Relaxed structures from a DFT study of the ligand transfer F* + AlCl(CH3)2 → Cl* + AlF(CH3)2, which hands Cl to a top Ga atom (originally bonded to 5 F; already with 2 Cl in place of as many F) on GaF3(01-12) at its fivefold site

They can include metastable forms and reference structures, such as a clean host or a free molecule. Learned potentials proposed many of the starting structures, and made any amorphous part.

A slab (AlC2Cl3F142Ga48H6), relaxed in r2SCAN+rVV10 with the first 56 atoms held:
202
Lattice="14.2072 0 0 0.9766 14.1736 0 0 0 27.5" pbc="T T F"
F 6.819 0.623 6
F 13.922 0.623 6
F 3.511 4.167 6.001
F 10.614 4.166 6
F 7.306 7.71 6
F 14.411 7.71 6
F 3.999 11.253 6
F 11.103 11.253 6
F 2.131 0.551 7.268
F 9.235 0.551 7.268
F 4.355 1.89 7.332
F 11.459 1.89 7.331
F 5.927 4.095 7.269
F 13.031 4.095 7.268
F 1.047 5.433 7.332
F 8.151 5.433 7.331
F 2.62 7.638 7.269
F 9.723 7.638 7.268
F 4.843 8.977 7.332
F 11.947 8.977 7.331
F 6.415 11.182 7.269
F 13.519 11.181 7.269
F 1.536 12.52 7.332
F 8.639 12.52 7.331
Ga 0.254 0.226 7.605
Ga 7.357 0.226 7.605
Ga 4.05 3.77 7.606
Ga 11.153 3.77 7.605
Ga 0.742 7.313 7.606
Ga 7.846 7.313 7.605
Ga 4.538 10.857 7.605
Ga 11.642 10.857 7.605
Ga 3.792 0.278 8.02
Ga 10.896 0.278 8.02
Ga 0.484 3.821 8.02
Ga 7.588 3.821 8.02
Ga 4.28 7.365 8.02
Ga 11.384 7.365 8.02
Ga 0.973 10.908 8.02
Ga 8.076 10.908 8.02
F 7.137 2.047 8.249
F 14.241 2.047 8.249
F 2.252 3.317 8.225
F 9.355 3.317 8.225
F 3.829 5.591 8.25
F 10.933 5.591 8.249
F 6.048 6.86 8.226
F 13.151 6.86 8.225
F 7.626 9.134 8.249
F 14.729 9.134 8.25
F 2.74 10.403 8.225
F 9.844 10.403 8.225
F 4.318 12.678 8.249
F 11.421 12.678 8.249
F 6.536 13.947 8.225
F 13.639 13.947 8.225
F 4.597 3.426 9.443
F 11.646 3.488 9.515
F 1.222 7.024 9.505
F 8.37 6.997 9.468
F 5.062 10.533 9.461
F 12.157 10.532 9.465
F 1.756 14.064 9.455
F 8.851 14.075 9.464
F 3.414 0.876 9.709
F 10.519 0.873 9.709
F 7.249 4.427 9.716
F 14.303 4.449 9.689
F 11.038 7.944 9.727
F 3.902 7.989 9.695
F 7.694 11.507 9.709
F 14.798 11.491 9.713
F 12.87 0.883 10.843
F 1.039 2.229 10.815
F 2.48 4.418 10.793
F 4.837 5.778 10.83
F 6.256 7.975 10.821
F 2.944 11.506 10.846
F 5.763 0.879 10.859
F 8.122 2.244 10.874
F 13.367 7.98 10.95
F 8.597 9.331 10.891
F 10.038 11.52 10.854
F 5.284 12.868 10.881
F 12.396 12.867 10.869
F 9.595 4.447 10.957
F 11.926 5.784 10.974
F 1.495 9.312 10.972
Ga 0.465 0.472 11.198
Ga 7.574 0.47 11.214
Ga 4.28 4.008 11.177
Ga 8.051 7.554 11.223
Ga 4.743 11.089 11.21
Ga 11.843 11.097 11.214
Ga 11.396 4.002 11.333
Ga 0.952 7.536 11.316
Ga 0.737 4.002 11.411
Ga 4.517 7.548 11.442
Ga 4.02 0.471 11.476
Ga 11.129 0.465 11.477
Ga 7.838 4.02 11.49
Ga 11.61 7.563 11.519
Ga 1.192 11.109 11.478
Ga 8.3 11.107 11.479
F 9.315 0.039 11.82
F 2.21 0.06 11.829
F 3.739 2.303 11.826
F 13.173 3.535 11.811
F 6.018 3.592 11.809
F 7.514 5.85 11.843
F 2.73 7.06 11.759
F 9.792 7.144 11.836
F 4.243 9.375 11.838
F 11.298 9.4 11.839
F 6.49 10.686 11.826
F 13.588 10.69 11.834
F 0.899 12.945 11.816
F 8.007 12.934 11.838
F 10.83 2.273 11.857
F 0.438 5.799 11.86
F 3.903 4.651 12.939
F 0.106 1.137 12.96
F 7.19 1.103 12.979
F 7.601 8.201 12.988
F 4.368 11.709 12.994
F 11.447 11.733 12.981
F 1.351 3.646 13.144
F 11.175 4.536 13.141
F 0.632 8.038 13.148
F 4.528 0.104 13.238
F 11.677 0.102 13.229
F 8.362 3.682 13.239
F 5.113 7.203 13.187
F 1.76 10.843 13.217
F 8.81 10.764 13.246
F 12.155 7.329 13.289
F 3.02 8.224 14.025
F 9.936 8.197 14.316
F 9.573 1.024 14.402
F 4.897 2.396 14.386
F 6.304 4.539 14.395
F 6.712 11.635 14.427
F 13.823 11.72 14.389
F 2.041 13.134 14.398
F 2.472 1.059 14.499
F 11.992 2.407 14.455
F 13.497 4.653 14.491
F 1.708 5.967 14.527
F 9.122 13.071 14.468
Ga 4.522 4.18 14.59
F 8.524 6.044 14.553
F 12.407 9.568 14.596
Ga 0.659 0.74 14.656
Ga 7.78 0.699 14.664
Ga 8.153 7.828 14.69
F 5.249 9.537 14.734
Ga 4.916 11.375 14.697
Ga 12.026 11.367 14.674
Ga 1.066 4.24 14.93
Ga 1.386 7.844 14.881
Ga 11.678 4.2 14.971
Ga 4.613 7.731 14.988
Ga 4.291 0.688 15.092
Ga 11.374 0.703 15.069
Ga 8.083 4.208 15.108
Ga 11.673 7.828 15.106
Ga 8.526 11.325 15.092
Ga 1.414 11.43 15.051
F 0.501 2.456 15.336
F 2.875 3.735 15.308
F 9.876 3.754 15.328
F 4.366 5.849 15.34
F 11.227 6.002 15.276
F 1.021 9.62 15.331
F 6.131 0.224 15.355
F 13.249 0.283 15.387
F 7.596 2.35 15.44
F 6.454 7.438 15.439
F 10.371 10.917 15.377
F 3.273 10.986 15.407
F 11.889 13.021 15.442
F 8.037 9.481 15.477
F 4.8 13.04 15.48
Cl 13.804 7.295 16.119
F 1.062 12.035 16.649
F 10.943 1.167 16.691
F 3.983 1.339 16.682
F 0.895 4.601 16.748
F 7.633 4.734 16.709
Cl 3.203 7.974 16.739
F 11.059 8.345 16.663
F 8.113 11.894 16.685
Cl 12.136 3.952 17.203
H 14.09 1.293 17.78
H 1.584 1.807 17.805
Al 14.263 3.825 18.161
C 0.6 1.963 18.263
H 13.787 6.095 19.242
H 0.687 1.629 19.3
C 14.247 5.157 19.563
H 1.057 5.387 19.894
H 13.7 4.812 20.444
